Computed values

According to DFT (r2SCAN), As5Cu4Zr2 in I4/mmm has a 4p orbital population per As atom (occupied states) of 3.8 and an occupied As 4p band center relative to the Fermi level of -4.31 eV.
At the DFT (r2SCAN) level, potassium hexafluorotantalate in Fm-3m shows a 3p orbital population per K atom (occupied states) of 6.0, a K 3p-band center vs. VBM (occupied states) of -8.22 eV, a 5d orbital population per Ta atom (occupied states) of 2.0, a Ta 5d-band center vs. VBM (occupied states) of -2.48 eV, a 2p orbital population per F atom (occupied states) of 5.5 and a F 2p-band center vs. VBM (occupied states) of -1.07 eV.
According to r2SCAN+rVV10, BiLa4SnTe2 in P2/m has a 5d orbital population per La atom (occupied states) of 2.0, an occupied La 5d band center relative to the Fermi level of -2.53 eV, a 4f orbital population per La atom (occupied states) of 0.2, an occupied La 4f band center relative to the Fermi level of -1.84 eV, a 5s orbital population per Sn atom (occupied states) of 1.4 and an occupied Sn 5s band center relative to the Fermi level of -6.85 eV.
According to r2SCAN+rVV10, Li3PaTe6Ti2 in C2/m has a 6d orbital population per Pa atom (occupied states) of 2.9, a 5f orbital population per Pa atom (occupied states) of 1.8, an occupied Pa 5f band center relative to the Fermi level of -1.44 eV, a 3d orbital population per Ti atom (occupied states) of 2.8, an occupied Ti 3d band center relative to the Fermi level of -1.71 eV and a 5s orbital population per Te atom (occupied states) of 1.7.